{"formula": "monoclinic SiSe₂", "sg": "P2₁/c, #14", "xc": "r2SCAN with spin-orbit coupling", "r²SCAN spin-splitting energy ΔE at the VBM [meV]": 0.000, "linear spin-splitting coefficient at the valence band maximum (r2SCAN) [eV Å]": 0.00, "r2SCAN Rashba fraction of the VBM spin texture [%]": 0.00, "conduction-band-edge spin splitting calculated with r²SCAN [meV]": 0.000, "linear spin-splitting coefficient at the conduction band minimum (r2SCAN) [eV Å]": 0.00}
{"formula": "triclinic Ag₁₆BiAl₁₅Te₈Se₂₄", "sg": "P1, #1", "xc": "r2SCAN with spin-orbit coupling", "r²SCAN spin-splitting energy ΔE at the VBM [meV]": 24, "conduction-band-edge spin splitting calculated with r²SCAN [meV]": 42, "linear spin-splitting coefficient at the conduction band minimum (r2SCAN) [eV Å]": 0.33, "relative weight of the Rashba component in the r2SCAN conduction-band-edge spin texture [%]": 55, "fraction of the CBM spin texture along a single axis (r2SCAN) [%]": 97}